DFT results

r²SCAN run on Mg3Pd2Pt (P-3m1, no. 164) (remark: elastically unstable) finished: density = 8.54 g/cm³
r2SCAN+U run on GaCrAsO6 (P42nm) finished: density = 5.71 g/cm³